Task: estimate the LAK result for Ti3CrN4 in Pm-3m.
Answer: density of states within about 0.4 eV of the Fermi level 0.402 states/eV per atom, spin polarisation near the Fermi level -2.25 % and largest spin moment on one atom 2.667 μB

Q: What does DFT (PBE) give for a Cu dopant on a Zn site in a sheet of ordered Mg0.5Zn0.5Cl2 (16.7% Cu doping)?
A: The calculated widest gap near the Fermi level is 3.440 eV and the calculated gap between filled and empty levels is 0.231 eV.

Q: What does r2SCAN meta-GGA give for a neutral Cd-site vacancy in stannite Cu2CdSnTe4 (32-site supercell)?
A: The mean outward shift of the defect site's first shell of neighbours is -0.225 Å and the largest shift of a host atom is 0.227 Å.

Task: estimate the DFT-LDA result for ordered InSe0.5S0.5 in Pmn21.
Answer: calculated band gap 0.54 eV

Q: What does PET-OMAD-S (machine-learned potential) give for ScAl4InN6 in Cm?
A: The volume is 9.6 Å³ per atom.

Task: estimate the PET-OMat-S (machine-learned potential) result for a neutral N vacancy (site 4 of 4) in Sc2InN3 in P-3m1 (36-atom cell, from the pure elements).
Answer: defect formation energy 1.19 eV

Q: What does DFT-LDA give for SrSc2HfGe2 in I4mm (remark: doubtful: it includes the strain energy of another functional's geometry)?
A: The energy of formation is -0.43 eV per atom.

Task: estimate the DFT (PBEsol) result for ScGaO3 in C2/m.
Answer: lattice constant a 12.80 Å, lattice constant b 3.165 Å, lattice constant c 5.941 Å, density 4.595 g/cm³, mean distance to the nearest neighbour 1.889 Å and β of the conventional cell 102.3 °

Q: What does DFT (PBE) give for the (010) surface of Al6AsP2Sb3 in Cm (12.4 Å film)?
A: The electron affinity is 4.13 eV.

Task: estimate the optB88-vdW result for a free-standing 2D crystal of tungsten disulfide.
Answer: ionization potential 5.75 eV

Task: estimate the DFT-LDA result for a neutral Se-site vacancy (site 2 of 6) in a sheet of Bi3SbSe6 (20-site supercell).
Answer: height between the outermost atoms 6.852 Å, mean outward shift of the defect site's first shell of neighbours -0.055 Å and largest shift of a host atom 0.158 Å

Q: What does DFT (PBEsol) give for Ga2AlNP2 in Imm2?
A: The energy of formation is -0.45 eV per atom.

Task: estimate the DFT (PBEsol) result for a neutral P-site vacancy (next to 1 Ga and 3 In) in In2GaP3 in P3m1 (biaxially strained by +0.5% in the (0001) plane ({111} in cubic notation), cell of 24 atoms) (remark: doubtful).
Answer: net spin moment of the cell 0.441 μB and largest spin moment on one atom 0.044 μB

Q: What does r2SCAN meta-GGA give for a Bi dopant on a Te site in ordered Cd0.5Zn0.5Te in P-4m2 (25% Bi doping) (remark: doubtful)?
A: The net spin moment of the cell is 0.125 μB and the largest spin moment on one atom is 0.056 μB.

Task: estimate the DFT (PBEsol) result for a thin (110)-oriented layer of cobalt disilicide (thickness: approx. 9 Å).
Answer: lattice constant a 3.756 Å, lattice constant b 5.312 Å, mean distance to the nearest neighbour 2.292 Å and height between the outermost atoms 7.567 Å

Task: estimate the rSCAN result for a (11-20)-oriented surface of BeZn2S3 in P3m1 (thickness t = 7.3 Å).
Answer: ionization potential 6.54 eV